Compound; Space group; Theory; Result; measured
Cd4 Cl12 K4 Mo1 Te8 W3; R3; r2SCAN; "density 4.90 g/cm³; energy above competing phases 51 meV/atom; cohesive energy 3.32 eV/atom"; -
Co2InP; Pmmn; r2SCAN; "density 7.91 g/cm³; energy above competing phases 33 meV/atom; cohesive energy 4.12 eV/atom; states at Fermi level 0.40 per eV per atom"; -
NaCaPbInSe4; Imma; r2SCAN; "density 5.67 g/cm³; energy above competing phases 62 meV/atom; cohesive energy 3.50 eV/atom"; -
H16 N4 Nb1 O12 W3; I4̄m2; r2SCAN; "density 5.99 g/cm³; energy above competing phases 44 meV/atom; cohesive energy 4.61 eV/atom; states at Fermi level 0.11 per eV per atom"; -
akimotoite (MgSiO3); R-3; r2SCAN; "density 3.81 g/cm³; energy above competing phases 109 meV/atom; cohesive energy 5.94 eV/atom"; density 3813 kg/m³ (ilmenite)
LiZr4N5; I4/m; r2SCAN; "density 6.28 g/cm³; energy above competing phases -6 meV/atom; cohesive energy 6.65 eV/atom; states at Fermi level 0.21 per eV per atom"; -
Al1 C2 N1 Si2; P3m1; r2SCAN+rVV10; "density 3.24 g/cm³; energy above competing phases 36 meV/atom; cohesive energy 6.34 eV/atom"; -
Be1 Fe1 O4 Si1; R3; r2SCAN+U; "density 3.47 g/cm³; energy above competing phases 23 meV/atom"; -